First-principles data

PbSi4Ge5 (Cm), neutral vacancy on the germanium sublattice (V_Ge) (site 4 of 5), 30-atom supercell, referenced to the pure elements by PBEsol → energy of formation 2.4 eV
LaYAl2O6 (R32), neutral antisite lanthanum on the yttrium sublattice (La_Y), 40-atom supercell, referenced to the pure elements by optB88-vdW (remark: doubtful: it includes the strain energy of another functional's geometry) → energy of formation 0.3 eV